DFT results

SnNi3Ge2 (P6/mmm) was studied in PET-OMat-S (machine-learned potential), where its volume equals 15.2 Å³ per atom.